First-principles data

We ran r2SCAN ΔSCF on r2SCAN+rVV10 geometries on an N atom (in C7H11NZr; bonded to 2 C and Zr, and to Ga of the surface) of the adsorbed product of the step O-H* + O-Zr(C5H5)(NMe2)2* → (O)2Zr(C5H5)(NMe2)* + HNMe2 (earlier: ZrCp(NMe2)3 binds at O-H and loses NMe2 as HNMe2) on a-InGaZnO4 with OH coverage of 6.9 nm⁻² (coverage 0.86 per nm²) (remark: its lab check passed, but had no case like this; one small patch, and a learned potential made the glass; the surface is metastable, as it has a lower form; the product may have lower forms) and found that its N 1s binding energy (referenced to the vacuum level of the adsorbate-free surface, calibrated to one measured line) is 403.97 eV. We ran HSE06 ΔSCF on r2SCAN+rVV10 geometries on an N atom (bonded to 2 C and Si, and to Ga of the surface) of intact adsorbed SiMe2(NMe2)2 on bare GaAs(110) (coverage 0.74 per nm²) (remark: its lab check passed, but had no case like this) and found that its N 1s binding energy (referenced to the vacuum level of the adsorbate-free surface, calibrated to one measured line) is 404.39 eV. When an added N atom (bonded to 1 O at 1.50 Å, 1 Si at 1.74 Å and 1 In at 2.12 Å; 1.6 Å into the amorphous SiO2 from the interface) at an O vacancy with added N (charge +1; 1.6 Å into the amorphous SiO2 from the interface) in a stack of amorphous SiO2 on amorphous InGaZnO4 (model 2) is calculated with r2SCAN ΔSCF on HSE06 geometries (remark: atoms' shifts narrowly missed their lab check; one small model of the interface; a final state kept from drawing electrons into an empty level), the N 1s BE vs. amorphous InGaZnO4 VBM (calibrated to one measured line) is 397.66 eV. When an N atom (bonded to 2 C and Hf; one of 2 alike) of intact adsorbed Hf(NEtMe)4 on hydroxylated monoclinic ZrO2 (-111) facet with 4.5 μ-OH groups per nm² (coverage 0.75 per nm²) is calculated with PBEsol ΔSCF on r2SCAN+rVV10 geometries (remark: its lab check passed, but had no case like this; at best metastable, as a reacted form is lower; a bond of the surface opens), the N 1s binding energy (referenced to the vacuum level of the adsorbate-free surface, calibrated to one measured line) is 402.02 eV. When an N atom (bonded to 6 Ti at 2.06 to 2.13 Å; 3.5 Å from the defect's centre; 2.1 Å into the electrode from the electrode's outer plane) at interstitial H (3.2 Å into the electrode from the electrode's outer plane) in a stack of amorphous HfO2 capacitor with TiN(001) electrodes is calculated with PBEsol ΔSCF on r2SCAN geometries (remark: atoms' shifts narrowly missed their lab check; one small model of the interface; the stack has a lower, rebuilt form), the N 1s core-electron binding energy (CEBE) from the Fermi level, with one-line calibration to experiment is 397.57 eV, the N 1s XPS chemical shift from the mean line of the electrode interior in the defect-free stack is 0.21 eV, the initial-state contribution to the N 1s core-level shift relative to the mean line position inside the electrode without the defect is 0.15 eV and the total minus initial-state N 1s core-level shift, both measured from the mean line inside the electrode in the defect-free model is 0.06 eV. We ran PBEsol ΔSCF on r2SCAN+rVV10 geometries on a surface N atom (bonded to 5 Ti, and to Si of the adsorbate; 0.2 Å above the adsorbate-free surface's top heavy atom) beside the adsorbed product of the step SiH2(NEt2)2 → SiH2(NEt2)* + NEt2* on bare, unpassivated (100) TiN (coverage 0.86 per nm²) (remark: its lab check passed, but had no case like this; the program warned about the relaxation's electronic state; the product may have lower forms) and found that its EB(N 1s) (EF = 0, calibrated to one experimental line) is 397.96 eV and its N 1s core-level shift with respect to the substrate line is 0.53 eV. We ran RPBE ΔSCF on r2SCAN+rVV10 geometries on an N atom (bonded to 2 C and Si, and to Al of the surface) of intact adsorbed SiMe2(NMe2)2 on clean Al(111) (coverage 0.91 per nm²) (remark: its lab check passed, but had no case like this; the hole is probably overscreened in this small cell) and found that its EB(N 1s) (EF = 0, calibrated to one experimental line) is 400.03 eV. We ran r2SCAN ΔSCF on r2SCAN+rVV10 geometries on an N atom (in NH; bonded to H, and to 3 Cu of the surface) of the adsorbed product of the step NH2* → NH* + H* (earlier: NH2 is adsorbed alone) on bare Cu(111) (coverage 1.14 per nm²) (remark: the product may have lower forms) and found that its EB(N 1s) (EF = 0, calibrated to one experimental line) is 396.31 eV.